At the r2SCAN meta-GGA level, an atomically thin sheet of Bi2Br3I3 (+4.8% in-plane uniaxial strain perpendicular to the shortest lattice vector, other dimensions fixed) shows a calculated band gap Eg of 2.94 eV.
At the AM05 level, boron nitride (BN) in Fmm2 (pressure: 4 GPa) shows a calculated band gap Eg of 2.89 eV. As measured, BN (phase not stated) at ambient pressure has a band gap of 6.4 eV (300 K, indirect).